First-principles data

crystal & symmetry & case & method & remark & result & expt. \\
\hline
ordered W$_{0.5}$Mo$_{0.5}$S$_{0.25}$Se$_{1.75}$ & P3m1 & (0001) in-plane biaxial strain of +1.5%, no out-of-plane cell relaxation & r2SCAN+rVV10 & - & average nearest-neighbor distance ⟨d$_{NN}$⟩ 2.524 Å; min. S–1NN distance 2.438 Å; longest S–neighbour distance in the first coordination sphere 2.438 Å & - \\
Sr2CaRuO6 & I4/m & -2.4% biaxial strain in the (001) plane & r²SCAN & - & total magnetic moment per atom 0.20 Bohr magnetons per atom & - \\
CoFe$_{2}$ & Cmcm & - & PBEsol & doubtful & longitudinal sound velocity v$_{l}$ (polycrystalline) 7.288 km/s; transverse sound velocity v$_{t}$ of the polycrystalline aggregate 4.100 km/s; θ$_{D}$ from the mean sound velocity 627.1 K & - \\
MnZnF$_{4}$ & P$\bar{1}$ & - & HSE06 & not the ground state & total magnetic moment per atom 0.83 Bohr magnetons per atom & - \\
Pt$_{2}$Cu$_{3}$ & I4/mmm & fixed Au$_{2}$Cu$_{3}$ cell & BEEF-vdW & - & DOS within ~0.2 eV of E$_{F}$ 0.464 states/eV per atom & - \\
lakargiite (CaZrO$_{3}$) & - & uniaxially strained by -0.8% along [010] & CAM-B3LYP & - & calculated band gap 8.85 eV & - \\
Nb$_{3}$SnC & Cmcm & - & PET-MAD-S 1.6 (machine-learned potential) & - & lowest zone-centre optic mode frequency (negative when imaginary) 100.1 cm^-1 & - \\
sudovikovite (PtSe$_{2}$) & - & - & r2SCAN+D3(BJ) & - & lattice parameter a 3.733 Å; unit-cell edge length c 5.205 Å; calculated density 9.334 g/cc; average nearest-neighbor distance ⟨d$_{NN}$⟩ 2.514 Å; min. Se–1NN distance 2.514 Å; longest Se–neighbour distance in the first coordination sphere 2.514 Å & a = 3.724, c = 5.062 Å (trigonal, C6), density 9.53 g/cm³ \\
Cs$_{2}$YInI$_{6}$ & P4/mmm & - & MACE-MPA-0 (machine-learned potential) & - & mean atomic volume 51.7 A^3/atom & - \\
ZrTi$_{5}$AlAs$_{2}$ & Amm2 & - & PET-MAD-S 1.6 (machine-learned potential) & without LO-TO splitting & ω$_{max}$(Γ) 470 cm^-1 & - \\
Fe$_{2}$Pt$_{3}$Pd$_{7}$ & C2/m & - & PBEsol & - & min. Pt–1NN distance 2.653 Å; longest Pt–neighbour distance in the first coordination sphere 2.760 Å & - \\
Ti4FeRh & P4/mmm & - & SevenNet-0 (machine-learned potential) & - & bulk modulus B$_{0}$ 162 GPa & - \\
Mo3Co2Cu3 & R32 & - & PBEsol+DMFT & - & maximum long-time d-shell magnetic moment in the paramagnetic phase 0.266 μB; largest instantaneous d-electron local moment 1.795 μB; mass enhancement factor 1.322 & - \\
Ag$_{3}$TeSe$_{4}$ & Imma & - & r²SCAN & - & mean atomic volume 22.0 A^3/atom & - \\
Si$_{6}$C$_{5}$Sn & P3m1 & at 1.5 GPa & GFN1-xTB (tight binding) & - & DOS within ~0.4 eV of E$_{F}$ 0.273 states/eV per atom & - \\
AgAuCl$_{4}$ & C2/m & - & r2SCAN+D3(BJ) & - & strong optical absorption onset E$_{onset}$ at 10 μm⁻¹ 1.041 eV; reflectivity R(λ = 589 nm) 15.10 %; real refractive index (589 nm) 2.266; absorption index k at 589 nm 0.092; real refractive index (193 nm) 2.167; absorption index k at 193 nm 0.385 & - \\